With HSE06 with spin–orbit coupling, we obtain for the ZnxCd1−xS (x = 0.875)/HgxZn1−xS (x = 0.125) interface, coherently strained to (001)-oriented Hg0.125Zn0.875S a CBO (Hg0.125Zn0.875S relative to Zn0.875Cd0.125S) of -0.246 eV, a VBO (Zn0.875Cd0.125S relative to Hg0.125Zn0.875S) of -0.113 eV, a theoretical band gap of Zn0.875Cd0.125S of 3.128 eV and a theoretical band gap of Hg0.125Zn0.875S of 2.769 eV. With r²SCAN+rVV10, we obtain for a film of cubic SrHg(110) on hexagonal CaTa4O11(11-20) a closest atomic contact across the interface of 2.35 Å and an interfacial dipole energy of -1.00 eV.